Simulation summary

- ZnGaInO4 (P2/m, monoclinic), vacancy on the indium sublattice complexed with a substitutional nitrogen impurity at the oxygen site (V_In–N_O), ordered alloy phase: HSE (remark: the host may rearrange around v_In(0)) complex binding energy (positive means attraction) for neutral defects 3.17 eV